DFT results

NbV2 in P63/mmc by HSE12s → density of states within about 0.4 eV of the Fermi energy 0.800 states/eV per atom
Mg6ZnInGa in P-62c by vdW-DF-C09 → density of states within about 0.4 eV of the Fermi energy 0.381 states/eV per atom